Computed values

otherwise H-terminated Si(110), reaction Si2Cl6(g) → SiCl3* + SiCl3* (dissociative adsorption) at two bonded surface atoms (bare Si and bare Si), periodic cell with a 1.25 nm² cross section by r2SCAN+rVV10 -> zero-point correction to the reaction energy (from the separated reactants to the product) 0.05 eV